Computed values

Within r2SCAN+U, tetragonal K2NiO2 (#139) is found to have a site magnetic moment (max.) of 1.36 μB, a μ_0M_s of 0.00 T and a ferromagnetic stabilization energy relative to the lowest competing magnetic order of -6 meV per magnetic atom. Within r2SCAN+rVV10, cubic Mg4Zn4P12ON24 (#215) is found to have a magnetization M of 0.0 Bohr magnetons per atom.